Simulation summary

When a Cl atom (bonded to 3 Ru of the surface; one of 3 alike) of reacted GeCl4 (split into ClGe (on Ru) and 3 × Cl (on Ru)) on pristine ruthenium (0001) substrate (surface concentration Γ = 0.99 nm⁻²) is calculated with r²SCAN+rVV10 (remark: other products may be lower), the minimum Cl–Ru bond distance to the substrate is 2.46 Å, the Cl-Ru bond length to surface (max) is 2.50 Å and the Δz above the uppermost heavy atom of the adsorbate-free surface is 1.9 Å.